{"formula": "Na2MnS2", "sg": "Ibam", "xc": "r²SCAN+rVV10", "bulk modulus [GPa]": 37}
{"formula": "FeRh4Si2", "sg": "R-3m", "xc": "r2SCAN", "density [g/cm³]": 9.11, "energy above competing phases [meV/atom]": 0, "cohesive energy [eV/atom]": 5.79, "states at Fermi level [per eV per atom]": 0.30}
{"formula": "SrMg2Au4", "sg": "I4/mmm", "xc": "r2SCAN", "net moment [μB per atom]": 0.0}
{"formula": "Hf2AlSi", "sg": "Amm2", "case": "(111) facet", "xc": "r2SCAN", "surface energy [J/m²]": 1.8}
{"formula": "MgNi2F6", "sg": "P-31m", "xc": "Boltzmann equation in r²SCAN+U", "remark": "without scattering by spins", "ratio of the lattice thermal conductivity in r2SCAN+U at 300 K in the best direction to that in the worst": 1.24, "lattice thermal conductivity in r2SCAN+U at 300 K in the worst direction [W/(m K)]": 9.64, "mean lattice thermal conductivity at 300 K by the Boltzmann equation in r2SCAN+U [W/(m K)]": 11.17}
{"formula": "InAlN2", "sg": "Pna2_1", "xc": "HSE06", "lattice thermal conductivity in its best direction at 300 K by the Boltzmann equation in HSE06 [W/(m K)]": 56.39, "rise in the lattice thermal conductivity in HSE06 at 300 K with one isotope of each element [%]": 0.5}
{"formula": "LuCuS2", "sg": "P6_3/mmc", "xc": "r2SCAN", "energy of formation [eV per atom]": -1.5}
{"formula": "Pb2UO2(PO4)2", "sg": "P-1", "xc": "r2SCAN", "electronic permittivity by r2SCAN": 3.49}